DFT results

monoclinic SnAuAgS2Te [Cc, No. 9] | r²SCAN (remark: doubtful: it includes the strain energy of another functional's geometry) | energy of mixing from Ag2SnS2Te and Au2SnS2Te in the Cmc21 structure: 4.035 meV/atom